Simulation summary

r2SCAN gives monoclinic Cs-K-Au-Bi compound Cs3KAu2Bi2 (Pm, No. 6) a theoretical energy band gap of 1.06 eV. r2SCAN predicts that tetragonal Hf-Ag-Cu compound Hf2AgCu (P4mm, No. 99) has a ΔHf of -0.11 eV atom⁻¹. B3LYP predicts that rhombohedral MgLa2ZrO6 (magnesium lanthanum zirconium oxide) (R-3, No. 148) has a theoretical minimum vertical band gap of 6.406 eV. PET-MAD-S 1.6+D3(BJ) (machine-learned potential) predicts that orthorhombic Cs4CuBr3 (cesium copper bromide) (Cmmm, No. 65) has a bulk modulus of 11 GPa. r2SCAN gives tetragonal Zr-Sc-Sn compound ZrSc7Sn4 (I-42m, No. 121) a density of electronic states g(E) within roughly 0.4 eV on either side of the Fermi level of 0.724 states/eV per atom. PBEsol predicts that monoclinic ordered Al0.5In0.5F2 (C2/c, No. 15) has a theoretical energy band gap of 2.67 eV. HISS gives orthorhombic ScGe2 (scandium germanide) (Cmcm, No. 63) a cell volume per atom of 18.1 Å³ per atom. PBEsol gives monoclinic Al2 As1 Ga1 P2 (Cm, No. 8) (remark: without LO-TO splitting) a top zone-centre optical mode of 439 1/cm. PET-OMat-S (machine-learned potential) predicts that HfTe (I41md) has a cell volume per atom of 23.6 Å³ per atom. r2SCAN predicts that trigonal Na6 O1 Te2 (P-3m1, No. 164) has a mass per unit volume of 3.250 g cm⁻³, an avg. NN distance rNN of 2.488 Å, a unit cell dimension a of 6.813 Å, a length of lattice vector c of 5.200 Å and an avg. 1NN shell distance (Na site) of 2.270 Å. RS-DDH predicts that CsAuMgTe2 (Cmme) (+3% biaxial strain in the (010) plane, other dimensions held) has a theoretical minimum vertical band gap of 3.822 eV. r2SCAN predicts that tetragonal TaNi2Si2 (tantalum nickel silicide) (I4/mmm, No. 139) has a bulk modulus of 219 GPa.